r²SCAN gives monoclinic LaY₃Ru intermetallic (space group #8) a nearest-neighbour La–Ru distance of 2.77 angstrom, a nearest-neighbour Y–Ru distance of 2.79 angstrom and a nearest-neighbour La–Y distance of 3.49 angstrom. r²SCAN predicts that rhombohedral Cu₃Mn₃Te₈ (copper manganese telluride) (space group #166) has a nearest-neighbour Cu–Te distance of 2.54 angstrom and a nearest-neighbour Mn–Te distance of 2.74 angstrom. r²SCAN gives tetragonal Fe₄RuIr₃ intermetallic (space group #139) a nearest-neighbour Fe–Ir distance of 2.57 angstrom and a nearest-neighbour Fe–Ru distance of 2.57 angstrom. r²SCAN+U predicts that monoclinic Li₂CoCrO₄ (lithium cobalt chromium oxide) (space group #10) has a nearest-neighbour Co–O distance of 1.94 angstrom, a nearest-neighbour Cr–O distance of 1.98 angstrom and a nearest-neighbour Li–O distance of 2.08 angstrom.